| Crystal | Space group | System | Theory | Remark | Result |
|---|---|---|---|---|---|
| F₃Lu | P6₃/mmc, #194 | - | HSE06 | doubtful: two programs disagree under PBEsol | directionally averaged hole effective mass (harmonic mean) 2.244 mₑ |
| C₂₀H₁₆Br₂ | P-1, #2 | (001) plane strained biaxially by +1.5%, remaining dimensions unchanged | HISS | doubtful | directionally averaged hole effective mass (harmonic mean) 5.986 mₑ |
| AgGaO₈Se₂ | C2/m, #12 | uniaxial [001] strain of +3.6% | LDA | doubtful | directionally averaged hole effective mass (harmonic mean) 3.304 mₑ |
| Mg5PbSSe5 | R3 | - | r²SCAN | - | directionally averaged hole effective mass (harmonic mean) 1.384 mₑ |
| BaBr₆LaNa | P3, #143 | biaxial ε∥ = -0.5%, (0001) plane | TASK | doubtful | directionally averaged hole effective mass (harmonic mean) 1.984 mₑ |
| AlGeHSr | P3m1, #156 | biaxial ε∥ = +2%, (10-10) plane | LDA | - | directionally averaged hole effective mass (harmonic mean) 0.758 mₑ; E_strain 4.611 meV atom⁻¹; mean in-plane normal stress in the tension-positive convention 2.078 GPa |
| Br₁₀CsP₂Rb₃ | Pmm2, #25 | P = 0.5 GPa | optB88-vdW | - | directionally averaged hole effective mass (harmonic mean) 1.806 mₑ |
| Ag₃C₄LiN₄S₄ | P1, #1 | - | PBEsol | - | directionally averaged hole effective mass (harmonic mean) 1.510 mₑ |
| MgPb₃S₄ | P4/mmm, #123 | biaxial ε∥ = +3%, (001) plane | HLE16 | - | directionally averaged hole effective mass (harmonic mean) 0.259 mₑ |
| BiCu₂ScSe₄ | I-42m, #121 | - | PBEsol | - | directionally averaged hole effective mass (harmonic mean) 0.571 mₑ; median energy of optical transitions 2.692 eV |
| Zn2SiO4-V | Imma | -3.6% biaxial strain in the (100) plane, other dimensions held | r²SCAN | doubtful | directionally averaged hole effective mass (harmonic mean) 1.208 mₑ |
| FInN | C2/m, #12 | - | rVV10 | - | directionally averaged hole effective mass (harmonic mean) 1.999 mₑ |
| BSe | R-3m, #166 | P = 4 GPa | PBEsol+D3 | - | directionally averaged hole effective mass (harmonic mean) 0.452 mₑ |
| Kr | Fm-3m | at 6 GPa | HSE06+D3 | doubtful | directionally averaged hole effective mass (harmonic mean) 1.032 mₑ |
| Be₃STe₃Zn | Imm2, #44 | Cm ordering, 42% unlike pairs | r²SCAN | - | directionally averaged hole effective mass (harmonic mean) 0.317 mₑ; total-energy difference E − E(ordered R3m) 5.389 meV atom⁻¹ |
| wurtzite AlAs | P6₃mc, #186 | uniaxial [0001] strain of -2% | PBEsol+D3 | - | directionally averaged hole effective mass (harmonic mean) 0.265 mₑ; E_strain 4.020 meV atom⁻¹; tension-positive uniaxial stress -2.869 GPa |